{"formula": "In2SbBr", "case": "sheet", "xc": "RPBE", "ionization energy [eV]": 4.47}
{"formula": "ordered Al₀.₅In₀.₂₅Ga₀.₂₅Te₀.₂₅Se₀.₇₅", "case": "nanosheet, ε_biax = +1% in plane", "xc": "DFT (LDA)", "remark": "doubtful", "ionization energy [eV]": 6.04}
{"formula": "ordered Hf₀.₅Ti₀.₅S₂", "case": "nanosheet", "xc": "DFT (LDA)", "ionization energy [eV]": 6.29}
{"formula": "PbPS₃", "case": "nanosheet, ε_biax = +2% in plane", "xc": "DFT-HSE06", "ionization energy [eV]": 6.69}
{"formula": "ordered HfSe₀.₇₅S₁.₂₅", "case": "nanosheet, ε_biax = +1.2% in plane", "xc": "HSE06@PBE", "ionization energy [eV]": 6.43}
{"formula": "BAs", "case": "sheet", "xc": "DFT-PBE", "ionization energy [eV]": 4.91}
{"formula": "BiSb₃Se₆", "case": "nanosheet", "xc": "DFT-HSE06", "remark": "doubtful: the cells may differ in a second way, such as a distortion that only some of them made, so their differences needn't come from the stated change", "ionization energy [eV]": 5.63}
{"formula": "In₆TeSe₃S₂", "case": "nanosheet", "xc": "HSE06@PBE", "remark": "doubtful", "ionization energy [eV]": 6.57}
{"formula": "ordered AlSe₀.₅S₀.₅", "case": "nanosheet", "xc": "DFT-r2SCAN", "ionization energy [eV]": 6.18}
{"formula": "GaAsP₂", "case": "nanosheet, uniaxially strained by +1.5% along a shortest lattice vector", "xc": "DFT-r2SCAN", "remark": "doubtful", "ionization energy [eV]": 5.98}
{"formula": "Ge5SiP6", "case": "sheet, +1.2% biaxial strain in its plane", "xc": "DFT-PBEsol", "ionization energy [eV]": 5.71}
{"formula": "antimony oxysulfide", "case": "nanosheet, +1.2% in-plane uniaxial strain perpendicular to the shortest lattice vector", "xc": "LAK", "ionization energy [eV]": 5.58}
{"formula": "Sb₂SeTe₂", "case": "nanosheet, ε_biax = +2.4% in plane", "xc": "HSE06@PBE", "remark": "doubtful", "ionization energy [eV]": 5.26}
{"formula": "YSb₃Te₆", "case": "nanosheet", "xc": "DFT-PBEsol", "remark": "doubtful", "ionization energy [eV]": 5.35}
{"formula": "GaSbBr6", "case": "sheet", "xc": "HSE06@PBE", "ionization energy [eV]": 7.20}
{"formula": "platinum diselenide", "case": "nanosheet, ε_biax = +0.75% in plane", "xc": "DFT-PBEsol", "ionization energy [eV]": 5.73}
{"formula": "titanium dibromide", "case": "nanosheet, uniaxially strained by +2.4% along a shortest lattice vector", "xc": "DFT-r2SCAN", "ionization energy [eV]": 4.54}
{"formula": "WCu₂S₂Se₂", "case": "nanosheet", "xc": "PW91", "remark": "doubtful", "ionization energy [eV]": 5.49}
{"formula": "SnS2", "case": "sheet", "xc": "DFT (LDA)", "ionization energy [eV]": 6.88}
{"formula": "PbHgBr4", "case": "sheet, on the lattice of CdHgBr4", "xc": "WC", "ionization energy [eV]": 6.60}
{"formula": "indium monosulfide", "case": "nanosheet", "xc": "DFT-PBEsol", "ionization energy [eV]": 6.42}
{"formula": "CrGaBr6", "case": "sheet", "xc": "DFT-r2SCAN", "ionization energy [eV]": 7.16}
{"formula": "Pb₄AgO₄Cl", "case": "nanosheet, ε_biax = +1% in plane", "xc": "DFT-HSE06", "ionization energy [eV]": 6.43}
{"formula": "germanium telluride", "case": "nanosheet, ε_biax = -1.5% in plane", "xc": "SCAN", "ionization energy [eV]": 3.85}
{"formula": "MgP₂SnS₆", "case": "nanosheet, ε_biax = -1.6% in plane", "xc": "DFT-PBEsol", "ionization energy [eV]": 5.53}
{"formula": "Bi₂Te₂Se", "case": "nanosheet, ε_biax = +1% in plane", "xc": "PBE+D3(BJ)", "remark": "doubtful", "ionization energy [eV]": 5.97}
{"formula": "Zr2SSe3", "case": "sheet", "xc": "DFT-HSE06", "ionization energy [eV]": 6.35}
{"formula": "indium(I) bromide", "case": "nanosheet", "xc": "HSE06@PBE", "ionization energy [eV]": 5.35}
{"formula": "cadmium chloride", "case": "nanosheet", "xc": "DFT-PBEsol", "ionization energy [eV]": 7.92}
{"formula": "lead selenide", "case": "nanosheet, ΔL/L0 = +1% along the in-plane direction orthogonal to a shortest lattice vector, other dimensions clamped", "xc": "DFT-HSE06", "ionization energy [eV]": 4.71}
{"formula": "W₃S₅Se", "case": "nanosheet", "xc": "DFT-PBEsol", "remark": "doubtful", "ionization energy [eV]": 5.48}
{"formula": "lead fluoride", "case": "nanosheet", "xc": "DFT-PBEsol", "ionization energy [eV]": 6.83}